Simulation summary

a-Si0.55Ca0.27Al0.18O1.32N0.21 by r2SCAN with HSE06's shift (remark: a learned potential made the glass) => theoretical Tauc bandgap Eg 5.535 eV, refractive index at 633 nm 1.671
a-Ta2O5-Bi2O3-Al2O3-WO3 (19.8 mol% Bi2O3, 11.3 mol% WO3 and 5.7 mol% Al2O3, balance Ta2O5) by r2SCAN with HSE06's shift (remark: a learned potential made the glass) => theoretical Tauc bandgap Eg 4.287 eV, refractive index at 633 nm 2.118